crystal, space group, system, theory, work function [eV]
LaZrPd2, -, "(110) film, about 7 Å thick (on the ordered crystal's own axes), with Lu for the outermost La", PBEsol, 3.65
Ba3Mg4La, P4/mmm, "(110) surface, 14.6 Å film", optB88-vdW, 1.44